Calculated properties

## monoclinic C6H6ClN3 in #14
r²SCAN+rVV10 shifted to the HSE06 gap results
refractive index at 589 nm (at 31° from a): 1.56
refractive index at 589 nm (along b): 1.87
refractive index at 589 nm (at 25° from c): 2.16

## gadolinite (Y2Be2FeSi2O10)
r²SCAN+U results
electron density of states mass: 6.6 m_e
effective density of conduction states at 300 K: 4.3e+20 per cm³
distance to the next conduction band of its spin: 0.03 eV
hole density of states mass: 25 m_e
effective density of valence states at 300 K: 3.1e+21 per cm³
distance to the next valence band of its spin: 0.61 eV

## KCaBiBr6 in P-31c
HSE06 hybrid DFT results
calculated band gap: 4.62 eV

## CaCo2GeAs in I4mm
r2SCAN meta-GGA results
shear modulus: 62.2 GPa
Young's modulus: 152 GPa
Poisson ratio: 0.22
density: 6.28 g/cm³
hydrostatic bulk modulus: 90.6 GPa
universal anisotropy index: 0.22

## Ba4AuSb2 in R-3m
r²SCAN+rVV10 results
permittivity at 633 nm (ε1): 10
permittivity at 633 nm (ε2): 6.4

## cubic La4Se3S in #221
HSE06 hybrid DFT results
calculated band gap: 0.00 eV

## orthorhombic Lu3Co in #62
r2SCAN meta-GGA results
elastic constant (C11): 89.8 GPa
elastic constant (C12): 42.8 GPa
elastic constant (C13): 40.4 GPa
elastic constant (C22): 76.0 GPa
elastic constant (C23): 50.0 GPa
elastic constant (C33): 86.3 GPa

## rhombohedral V7W in #166
r2SCAN meta-GGA results
states at Fermi level with spin-orbit coupling: 1.20 per eV per atom
cohesive energy with spin-orbit coupling: 5.02 eV/atom

## hexagonal CaPd2Al in #194
r2SCAN meta-GGA results
absorption of a small sphere in water (400 to 700 nm): 32 μm²/μm³
absorption of a small sphere in water (700 to 1350 nm): 6.9 μm²/μm³

## orthorhombic TaWB3 in #63
r2SCAN meta-GGA results
resistivity times mean free path along worst axis: 20.3 ×10⁻¹⁶ Ω m²

## Rb2Zn3GeP4 in C222
r²SCAN shifted to the HSE06 gap results
refractive index at 589 nm (along a): 3.20
refractive index at 589 nm (along b): 2.71
refractive index at 589 nm (along c): 3.20

## tetragonal Ti2CrPtN in #123
r2SCAN meta-GGA results
formation energy: -1.12 eV/atom

## orthorhombic PdInGa2 in #63
r2SCAN meta-GGA results
shear modulus: 35.2 GPa
Young's modulus: 93.7 GPa
Poisson ratio: 0.33
density: 8.28 g/cm³
hydrostatic bulk modulus: 91.1 GPa
universal anisotropy index: 1.7

## wurtzite-derived Mg2SbN3
r2SCAN meta-GGA results
field gradient Vzz (Mg): 1.14 ×10²¹ V/m²
field gradient's asymmetry (Mg): 0.67
quadrupole coupling size (Mg): 5.47 MHz
highest NQR line (Mg): 1.53 MHz
field gradient Vzz (Sb): -16.1 ×10²¹ V/m²
field gradient's asymmetry (Sb): 0.75

## monoclinic Mn5Ga6 in #12
r2SCAN meta-GGA results
mean Bader charge (Mn): 0.34 e
mean Bader charge (Ga): -0.28 e

## triclinic K2GeVF6 in #2
r²SCAN+U results
site moments (V): 2.27 μB